DFT results

Q: What does r²SCAN give for a Si DB (three Si back bonds) with the DB atom replaced by Sb near the Si₂N₂O/Si(001) interface (1.0 Å into the Si from interface 2) (remark: one site in one model; shallow levels aren't counted)?
A: The stable charge across the gap of Si is 0.00 e.

Task: estimate the r²SCAN result for an O vacancy with added NH near the interface of SiO2 on Si(001) (model 2) (0.8 Å into the Si from interface 1) (remark: one site in one model; shallow levels aren't counted).
Answer: stable charge across the gap of Si 0.00 e

Task: estimate the r²SCAN result for P_Si + H near the HfO₂/Si(001) interface (3.1 Å into the Si from interface 1, the upper (001) face of Si against HfO2) (remark: one site in one model; shallow levels aren't counted; its depth differs with its charge).
Answer: stable charge across the gap of Si 2 e

Task: estimate the HSE result for an O vacancy near the interface of HfO2/SiO2 on Si(001) (model 2) (4.6 Å into the amorphous HfO2 from interface 3, the second interface of SiO2 with HfO2, at a site bonded to 3 Hf) (remark: one site in one model; shallow levels aren't counted; a lower structure may be missing).
Answer: stable charge across the gap of Si 2 e

Q: What does HISS give for a Si dangling bond (backed by three Si, a model of the Pb1 centre) with As in place of the Si near the interface of Si₄O₅N₂ layer on Si(001) (1.1 Å into the Si from interface 2) (remark: one site in one model; shallow levels aren't counted)?
A: The stable charge across the gap of Si is 0.00 e.

Q: What does HSE give for Si_3≡Si• with added NH₂ near the interface of Al₂O₃ on Si(001) (0.9 Å into the Si from interface 1, the upper (001) face of Si against Al2O3) (remark: one site in one model; shallow levels aren't counted; a lower structure may be missing; the passivant also bonds to other atoms; its depth differs with its charge)?
A: The stable charge across the gap of Si is 0.00 e.

Q: What does r²SCAN give for interstitial H near the interface of Si3N4 on Si(111) (3.1 Å into the amorphous Si3N4 from interface 2, bonded to 2 Si at charge +1, bonded to 1 Si at charge -1) (remark: one site in one model; shallow levels aren't counted; includes a wider rearrangement of the stack)?
A: The stable charge across the gap of Si is 1 e.

Task: estimate the TASK result for V_O near an interface of Al₂O₃/SiO₂/Si(001) (0.0 Å into the amorphous SiO2 from interface 4, the lower (001) face of Si against SiO2, at a site bonded to 2 Si) (remark: one site in one model; shallow levels aren't counted).
Answer: stable charge across the gap of Si 0.00 e